At the DFT (PBEsol) level, SrPbIn₂Al₂Te₈ in P422 shows a K_0 of 27 GPa.
According to PET-MAD-S 1.6 (machine-learned potential), Cu₅Si (pentacopper silicide) in C2/m has a K_0 of 140 GPa.
According to r2SCAN meta-GGA, Cr₂O in Pbcn (keeping the Cr₂N lattice) has a K_0 of 300 GPa.
According to r2SCAN meta-GGA, K5PtCuO2 in P4/mmm has a K_0 of 24 GPa.
According to SevenNet-0 (machine-learned potential), HgZnSTe in R3m has a K_0 of 45 GPa.
According to MACE-MPA-0 (machine-learned potential), Cs2Sr2PAs in P4mm has a K_0 of 17 GPa.
According to DFT (PBEsol), CoNiSn in F-43m (remark: not the ground state) has a K_0 of 136 GPa.
According to PET-MAD-S 1.6 (machine-learned potential), Li₂CdSiS₂Se₂ in C2 has a K_0 of 41 GPa.
At the PET-OMat-S+D3(BJ) (machine-learned potential) level, Zr₄N₄BrClI₂ in Aem2 shows a K_0 of 36 GPa.
According to DFT (PBEsol), LaAu₄Ag in F4̄3m has a K_0 of 127 GPa.
According to PET-OMAD-S (machine-learned potential), RbAgHgS₂ in I4̄m2 has a K_0 of 29 GPa.
According to SevenNet-l3i5 (machine-learned potential), Nb₅W₄Cr in P4/mmm has a K_0 of 242 GPa.
According to r2SCAN meta-GGA, PtCo₃Al in Imm2 (keeping the PtCu₃Al lattice) has a K_0 of 164 GPa.
According to PBEsol+D3, K2BrI in P4/mmm has a K_0 of 17 GPa.
At the DFT (PBEsol) level, BaSrGe2Se4 in P2/m (on the lattice of BaSrSn2Se4) shows a K_0 of 34 GPa.
At the r2SCAN meta-GGA level, Ca₂MgAg₄Al₃ in P4̄m2 shows a K_0 of 63 GPa.
According to MACE-MPA-0 (machine-learned potential), LiIr₂CuO₆ in R3 has a K_0 of 175 GPa.
According to PET-OMat-S (machine-learned potential), stannite copper zinc silicon sulfide in I4̄2m has a K_0 of 80 GPa.
At the DFT (PBEsol) level, BaAuZn₂Ga in I4mm shows a K_0 of 63 GPa.
At the r2SCAN meta-GGA level, TiTaCu₅Pt in Pmm2 shows a K_0 of 171 GPa.
At the DFT (PBEsol) level, ZnTiO₃ (zinc metatitanate) in Pnma shows a K_0 of 210 GPa.
At the PET-OMat-S (machine-learned potential) level, Ir₂CoNiSi₂ in P3m1 shows a K_0 of 238 GPa.
According to SevenNet-0 (machine-learned potential), CdAuF₅ in P1̄ (keeping the CaAuF₅ lattice) has a K_0 of 16 GPa.
At the DFT (PBEsol) level, CoPt₅Cu₄ in P4/mmm shows a K_0 of 232 GPa.